DFT results

monoclinic Ba6Sb2AsTe (#14) by r²SCAN+rVV10 => barium 5d density of states at the Fermi energy per eV per barium atom 0.32, antimony 5s density of states at the Fermi energy per eV per antimony atom 0.008, antimony 5p density of states at the Fermi energy per eV per antimony atom 0.053, arsenic 4s density of states at the Fermi energy per eV per arsenic atom 0.009, arsenic 4p density of states at the Fermi energy per eV per arsenic atom 0.051, tellurium 5s density of states at the Fermi energy per eV per tellurium atom 0.008
tetragonal intermetallic CrFeCo2 (#123) by r²SCAN => chromium 3d density of states at the Fermi energy per eV per chromium atom 0.49, iron 3d density of states at the Fermi energy per eV per iron atom 0.25, cobalt 3d density of states at the Fermi energy per eV per cobalt atom 0.88
tetragonal intermetallic Pr2Pd2Pb (#127) by r²SCAN => praseodymium 5d density of states at the Fermi energy per eV per praseodymium atom 0.76, palladium 4d density of states at the Fermi energy per eV per palladium atom 0.14, lead 6s density of states at the Fermi energy per eV per lead atom 0.032, lead 6p density of states at the Fermi energy per eV per lead atom 0.48
tetragonal intermetallic Nb5VSn2 (#115) by r²SCAN => niobium 4d density of states at the Fermi energy per eV per niobium atom 1.11, vanadium 3d density of states at the Fermi energy per eV per vanadium atom 1.16, tin 5s density of states at the Fermi energy per eV per tin atom 0.022, tin 5p density of states at the Fermi energy per eV per tin atom 0.20
orthorhombic europium monosilicide (#63) by r²SCAN => europium 5d density of states at the Fermi energy per eV per europium atom 0.44, europium 4f density of states at the Fermi energy per eV per europium atom 0.98, silicon 3p density of states at the Fermi energy per eV per silicon atom 0.17
cubic intermetallic La4RuIn12 (#229) by r²SCAN => lanthanum 5d density of states at the Fermi energy per eV per lanthanum atom 0.70, lanthanum 4f density of states at the Fermi energy per eV per lanthanum atom 0.12, ruthenium 4d density of states at the Fermi energy per eV per ruthenium atom 1.66, indium 5s density of states at the Fermi energy per eV per indium atom 0.059, indium 5p density of states at the Fermi energy per eV per indium atom 0.36
Mg6CoSn2 (P-62m) by r²SCAN => cobalt 3d density of states at the Fermi energy per eV per cobalt atom 0.72, tin 5s density of states at the Fermi energy per eV per tin atom 0.028, tin 5p density of states at the Fermi energy per eV per tin atom 0.77
Y2VPt3Si4 (P-4m2) by r²SCAN => yttrium 4d density of states at the Fermi energy per eV per yttrium atom 0.30, vanadium 3d density of states at the Fermi energy per eV per vanadium atom 0.59, platinum 5d density of states at the Fermi energy per eV per platinum atom 0.087, silicon 3p density of states at the Fermi energy per eV per silicon atom 0.13
hexagonal FrHgAs (francium mercury arsenide) (#194) by r²SCAN+rVV10 => mercury 5d density of states at the Fermi energy per eV per mercury atom 0.009, arsenic 4s density of states at the Fermi energy per eV per arsenic atom 0.00, arsenic 4p density of states at the Fermi energy per eV per arsenic atom 0.085
tetragonal intermetallic BaMgRuIn2 (#123) by r²SCAN => barium 5d density of states at the Fermi energy per eV per barium atom 0.82, ruthenium 4d density of states at the Fermi energy per eV per ruthenium atom 0.53, indium 5s density of states at the Fermi energy per eV per indium atom 0.012, indium 5p density of states at the Fermi energy per eV per indium atom 0.28
PtCuIn4 (P4/mmm) by r²SCAN => platinum 5d density of states at the Fermi energy per eV per platinum atom 0.19, copper 3d density of states at the Fermi energy per eV per copper atom 0.082, indium 5s density of states at the Fermi energy per eV per indium atom 0.073, indium 5p density of states at the Fermi energy per eV per indium atom 0.34
tetragonal Y2Pt4CuSi3 (yttrium platinum copper silicide) (#115) by r²SCAN => yttrium 4d density of states at the Fermi energy per eV per yttrium atom 0.57, platinum 5d density of states at the Fermi energy per eV per platinum atom 0.32, copper 3d density of states at the Fermi energy per eV per copper atom 0.12, silicon 3p density of states at the Fermi energy per eV per silicon atom 0.32